Simulation summary

N$_2$OTi$_2$ (P1), antisite O on the N sublattice (O$_{N}$) by a hydrogen-like model (on r2SCAN's band mass) (remark: a hydrogen-like estimate) => depth of the donor charge transition level from the CBM 0.00 eV, depth of the defect's deepest level from the nearer band edge 0.00 eV